Calculated properties

TPSS predicts that Cs2PbCdBr3Cl3 [Pmmm] (remark: doubtful: it includes the strain energy of another functional's geometry) has a formation energy referenced to the P4/mmm phases of Cs2PbCdBr6 and Cs2PbCdCl6 of -2.604 meV atom⁻¹.